Simulation summary

Se-As-Ag glass (35 at.% As and 10 at.% Ag, balance Se) was studied in r2SCAN+rVV10 (remark: a learned potential made the glass), where its mass density ρm equals 5.000 g/cc, its modulus of elasticity equals 21.0 GPa, its CN_avg equals 2.89, its average distance between bonded atoms equals 2.515 Å and its energy of formation ΔEf equals -0.0272 eV/atom.

Within r2SCAN+rVV10, SiAlHfON glass (15.7 at.% Si, 12.2 at.% Al, 11.4 at.% Hf, 37 at.% O and 23.7 at.% N) (remark: a learned potential made the glass) is found to have a mass density ρm of 5.287 g/cc, a modulus of elasticity of 163 GPa, a ⟨CN_cation⟩ of 4.70, an average distance between bonded atoms of 1.898 Å and an energy of formation ΔEf of -2.45 eV/atom.

tantalum zirconium oxide glass (Zr/(Ta+Zr) = 0.5) was studied in r2SCAN+rVV10 (remark: a learned potential made the glass), where its mass density ρm equals 6.939 g/cc, its modulus of elasticity equals 116 GPa, its ⟨CN_cation⟩ equals 6.24, its average distance between bonded atoms equals 2.063 Å and its energy of formation ΔEf equals -3.33 eV/atom.

amorphous Hf52Y29Lu10Al9 oxide was studied in DFT-r2SCAN (remark: a learned potential made the glass), where its dielectric constant κ (static) equals 18.2.

ITZO glass (Sn:Zn:In = 57:25:18) was studied in r2SCAN with HSE06's shift (remark: a learned potential made the glass), where its n at 633 nm equals 2.075.

Within r2SCAN+rVV10, amorphous Al55Zr34Ba11 oxide (remark: a learned potential made the glass) is found to have a mass density ρm of 4.276 g/cc, a modulus of elasticity of 113 GPa, a ⟨CN_cation⟩ of 5.51, an average distance between bonded atoms of 2.105 Å and an energy of formation ΔEf of -3.39 eV/atom.

Within r2SCAN with HSE06's shift, hafnium silicon strontium oxide glass (Si/(Hf+Si+Sr) = 0.25, Sr/(Hf+Si+Sr) = 0.08) (remark: a learned potential made the glass) is found to have a calculated Eg (Tauc) of 5.74 eV and a n at 633 nm of 1.926.

Within DFT-r2SCAN, hafnium tantalum niobium zirconium oxide glass (Ta/(Hf+Ta+Nb+Zr) = 0.27, Nb/(Hf+Ta+Nb+Zr) = 0.16, Zr/(Hf+Ta+Nb+Zr) = 0.11) (remark: a learned potential made the glass) is found to have a dielectric constant κ (static) of 19.0.

Within DFT-r2SCAN, titanium lead oxide glass (Pb/(Ti+Pb) = 0.39) (remark: a learned potential made the glass) is found to have a dielectric constant κ (static) of 27.7.

Within DFT-r2SCAN, lanthanum tantalum magnesium hafnium oxide glass (Ta/(La+Ta+Mg+Hf) = 0.31, Mg/(La+Ta+Mg+Hf) = 0.09, Hf/(La+Ta+Mg+Hf) = 0.08) (remark: a learned potential made the glass) is found to have a dielectric constant κ (static) of 21.5.

Within r2SCAN with HSE06's shift, Sb-Se-Te-Ge glass (32 at.% Se, 20 at.% Te and 6 at.% Ge, balance Sb) (remark: a learned potential made the glass) is found to have a n at 1550 nm of 4.425.

Within DFT-r2SCAN, SiAlON glass (31.8 at.% Si, 7 at.% Al, 35.5 at.% O and 25.7 at.% N) (remark: a learned potential made the glass) is found to have a dielectric constant κ (static) of 6.18.

indium silicon oxide glass (Si/(In+Si) = 0.29) was studied in DFT-r2SCAN (remark: a learned potential made the glass), where its dielectric constant κ (static) equals 11.9.

amorphous Al76La15Si9 oxynitride with 26% N was studied in r2SCAN+rVV10 (remark: a learned potential made the glass), where its mass density ρm equals 3.751 g/cc, its modulus of elasticity equals 147 GPa, its ⟨CN_cation⟩ equals 4.65, its average distance between bonded atoms equals 1.976 Å and its energy of formation ΔEf equals -2.75 eV/atom.

Within DFT-r2SCAN, amorphous Zn60In20Sn20 oxide (remark: a learned potential made the glass) is found to have a dielectric constant κ (static) of 14.4.

Within DFT-r2SCAN, SiYBON glass (23.7 at.% Si, 11.5 at.% Y, 5.7 at.% B, 30.7 at.% O and 28.4 at.% N) (remark: a learned potential made the glass) is found to have a dielectric constant κ (static) of 10.2.

Within r2SCAN with HSE06's shift, titanium tantalum oxide glass (Ta/(Ti+Ta) = 0.39) (remark: a learned potential made the glass) is found to have a calculated Eg (Tauc) of 4.15 eV and a n at 633 nm of 2.294.

zirconium lanthanum niobium tantalum oxide glass (La/(Zr+La+Nb+Ta) = 0.18, Nb/(Zr+La+Nb+Ta) = 0.13, Ta/(Zr+La+Nb+Ta) = 0.09) was studied in DFT-r2SCAN (remark: a learned potential made the glass), where its dielectric constant κ (static) equals 23.6.

Within DFT-HSE06, silicon magnesium oxide glass (Mg/(Si+Mg) = 0.47) (remark: a learned potential made the glass) is found to have a calculated gap with tail states of 5.42 eV.

Within r2SCAN+rVV10, titanium lanthanum aluminum oxide glass (La/(Ti+La+Al) = 0.28, Al/(Ti+La+Al) = 0.2) (remark: a learned potential made the glass) is found to have a mass density ρm of 4.657 g/cc, a modulus of elasticity of 106 GPa, a ⟨CN_cation⟩ of 5.95, an average distance between bonded atoms of 2.136 Å and an energy of formation ΔEf of -3.47 eV/atom.

amorphous Si55Al33B12 oxide was studied in r2SCAN+rVV10 (remark: a learned potential made the glass), where its mass density ρm equals 2.407 g/cc, its modulus of elasticity equals 76.5 GPa, its ⟨CN_cation⟩ equals 3.96, its average distance between bonded atoms equals 1.652 Å and its energy of formation ΔEf equals -2.96 eV/atom.

Within r2SCAN+rVV10, SiAlON glass (26.8 at.% Si, 10.4 at.% Al, 50.3 at.% O and 12.6 at.% N) (remark: a learned potential made the glass) is found to have a mass density ρm of 2.653 g/cc, a modulus of elasticity of 119 GPa, a ⟨CN_cation⟩ of 4.04, an average distance between bonded atoms of 1.695 Å and an energy of formation ΔEf of -2.57 eV/atom.

Te-Se-Ga-Ge-Si glass (28.1 at.% Se, 15 at.% Ga, 7 at.% Ge and 6 at.% Si, balance Te) was studied in a learned potential, where its ρ_mass equals 4.820 g/cc, its atomic number density equals 30.41 atoms/nm³ and its ⟨CN⟩ equals 2.71.

Se-Si glass (44 at.% Si, balance Se) was studied in r2SCAN with HSE06's shift (remark: a learned potential made the glass; this method failed a lab check: Tauc gap, between like materials), where its calculated Eg (Tauc) equals 2.20 eV.

Within r2SCAN with HSE06's shift, tin indium gallium hafnium oxide glass (In/(Sn+In+Ga+Hf) = 0.29, Ga/(Sn+In+Ga+Hf) = 0.2, Hf/(Sn+In+Ga+Hf) = 0.08) (remark: a learned potential made the glass) is found to have a n at 633 nm of 2.047.

amorphous In47Zn30Zr23 oxide was studied in r2SCAN with HSE06's shift (remark: a learned potential made the glass), where its n at 633 nm equals 2.095.

SiMgLaAlON glass (24.1 at.% Si, 6.6 at.% Mg, 4.3 at.% La, 3.9 at.% Al, 48.8 at.% O and 12.2 at.% N) was studied in r2SCAN+rVV10 (remark: a learned potential made the glass), where its mass density ρm equals 3.200 g/cc, its modulus of elasticity equals 103 GPa, its ⟨CN_cation⟩ equals 4.46, its average distance between bonded atoms equals 1.895 Å and its energy of formation ΔEf equals -2.68 eV/atom.

Within r2SCAN+rVV10, amorphous In43Zn30Ge14Sn13 oxide (remark: a learned potential made the glass) is found to have a mass density ρm of 6.169 g/cc, a modulus of elasticity of 106 GPa, a ⟨CN_cation⟩ of 5.13, an average distance between bonded atoms of 2.061 Å and an energy of formation ΔEf of -1.73 eV/atom.

Within DFT-r2SCAN, lanthanum silicon oxide glass (Si/(La+Si) = 0.41) (remark: a learned potential made the glass) is found to have a dielectric constant κ (static) of 16.4.

Within r2SCAN with HSE06's shift, hafnium lanthanum tellurium oxide glass (La/(Hf+La+Te) = 0.25, Te/(Hf+La+Te) = 0.25) (remark: a learned potential made the glass) is found to have a calculated Eg (Tauc) of 4.01 eV and a n at 633 nm of 2.060.

amorphous Si48Te52 oxide was studied in r2SCAN+rVV10 (remark: a learned potential made the glass), where its mass density ρm equals 4.183 g/cc, its modulus of elasticity equals 54.8 GPa, its ⟨CN_cation⟩ equals 4.07, its average distance between bonded atoms equals 1.800 Å and its energy of formation ΔEf equals -1.97 eV/atom.

Within DFT-r2SCAN, titanium niobium tantalum oxide glass (Nb/(Ti+Nb+Ta) = 0.4, Ta/(Ti+Nb+Ta) = 0.1) (remark: a learned potential made the glass) is found to have a dielectric constant κ (static) of 27.2.